{"formula": "orthorhombic AuAlSr2", "sg": "Amm2, orthorhombic", "xc": "PET-OMat-S (machine-learned potential)", "atomic volume [Å^3/atom]": 32}